Calculated properties

Q: What does r2SCAN meta-GGA give for Ir6LiAl5 (Cmmm) (+0.5% uniaxial deformation along [001]) (remark: doubtful)?
A: The energy relative to the unstrained cell is 0.314 meV/atom.

Q: What does r2SCAN meta-GGA give for Zr4RhFe (I422)?
A: The volume is 19.4 Å³ per atom.

Task: estimate the HSE06 hybrid DFT result for MgSnH6 (R-3).
Answer: bulk modulus 18 GPa

Task: estimate the HSE06 hybrid DFT result for Ag3Zn2F7 (I4/mmm) (at 16 GPa).
Answer: computed band gap 3.21 eV

Q: What does vdW-DF3-opt1 give for W6PtRh (P4/mmm) (at 1.5 GPa)?
A: The density of states within about 0.2 eV of the Fermi level is 0.904 states/eV per atom.

Task: estimate the r2SCAN meta-GGA result for ordered Y3Ru2Zn0.5Cd0.5 (P4/mmm) (at 2 GPa).
Answer: volume 20.7 Å³ per atom

Q: What does PET-OMAD-S (machine-learned potential) give for Bi2Si3O9 (P63/m) (-2.4% uniaxial deformation along [1-100])?
A: The volume is 13.6 Å³ per atom.

Task: estimate the DFT (PBEsol) result for ordered Cs2Tl2Te2Se0.5S0.5 (P-1).
Answer: volume 41.2 Å³ per atom